Simulation summary

monoclinic Ge1 O5 Pb3 (space group No. 4), (100) slab by r²SCAN+rVV10 → surface energy 0.58 J/m2
YGe2 (space group Cmcm), (021) surface by DFT-r2SCAN → surface energy 0.89 J/m2
monoclinic Bi5 Hg2 In1 (space group No. 8), (111) slab by r²SCAN+rVV10 (remark: perhaps lowered by a distortion) → surface energy 0.44 J/m2
orthorhombic F8 Mn3 Tl2 (space group No. 65), (110) slab by r²SCAN+U → surface energy 0.39 J/m2
orthorhombic Lu7 Ni2 Te2 (space group No. 44), (031) slab, no spin by DFT-PBEsol → surface energy 1.11 J/m2
tetragonal N1 Nb1 Zr1 (space group No. 129), (111) slab by DFT-r2SCAN → surface energy 2.30 J/m2
L12 ZrIr₃ (space group No. 221), (110) slab by DFT-r2SCAN → surface energy 2.87 J/m2
hexagonal N2 Nb1 Zr1 (space group No. 194), (101̄1) slab by DFT-r2SCAN → surface energy 1.81 J/m2
trigonal Sb1 Te2 (space group No. 164), (112̄2) slab by r²SCAN+rVV10 (remark: perhaps lowered by a distortion) → surface energy 0.27 J/m2
orthorhombic Ba4 Bi1 S2 (space group No. 63), (023) slab by r²SCAN+rVV10 → surface energy 0.52 J/m2
hexagonal Ga1 O3 Sc1 (space group No. 185), (213̄0) slab by DFT-r2SCAN → surface energy 1.29 J/m2
Nb5Si3B (space group P63/mcm), (0001) surface by DFT-PBEsol → surface energy 2.64 J/m2
tetragonal inverse spinel zinc germanate, (112) slab by DFT-r2SCAN → surface energy 1.36 J/m2
orthorhombic Ag1 Pt1 S2 Sb1 (space group No. 36), (150) slab by DFT-r2SCAN → surface energy 0.60 J/m2
rhombohedral Pd6 Te1 (space group No. 166), (011̄2) slab by DFT-r2SCAN → surface energy 1.17 J/m2
hexagonal Fe3 Mn1 Nb2 (space group No. 194), (101̄0) slab by DFT-r2SCAN → surface energy 2.68 J/m2
orthorhombic In1 N1 Ti4 (space group No. 63), (150) slab by DFT-r2SCAN → surface energy 1.93 J/m2
orthorhombic N2 Na2 Si1 (space group No. 72), (141) slab by DFT-r2SCAN → surface energy 0.90 J/m2
orthorhombic Cu₂MgSnSe₄ (copper magnesium tin selenide) (space group No. 31), (010) slab by DFT-r2SCAN → surface energy 0.19 J/m2
rhombohedral Ca1 P2 Zr1 (space group No. 166), (101̄4) slab by DFT-r2SCAN → surface energy 0.70 J/m2
tetragonal Al4 Nb2 Zr1 (space group No. 139), (001) slab by DFT-r2SCAN → surface energy 2.11 J/m2
Cr2GeC MAX phase (space group P63/mmc), (10-11) surface by DFT-r2SCAN → surface energy 1.71 J/m2
monoclinic Pt3 Sb4 Sn2 (space group No. 6), (201̄) slab by DFT-r2SCAN → surface energy 0.93 J/m2
Ca2Ge (space group Pnma), (011) surface by r²SCAN+rVV10 → surface energy 0.90 J/m2